Computed values

crystal  space group  case  functional  remark  density of states within about 0.4 eV of the Fermi level [states/eV per atom]
E-phase TiNiSi  -  -  DFT (PBEsol)  -  0.529
Si₂CGe  Cm  neutral Ge vacancy (VGe) (site 2 of 3), 24-site supercell  DFT (PBEsol)  -  0.151
BaFe2S3  Cmcm  -  DFT (PBE)  -  0.656
fcc silver  -  substitutional Pt impurity (PtAg), 1 in every 27 substituted  DFT (PBEsol)  doubtful  0.258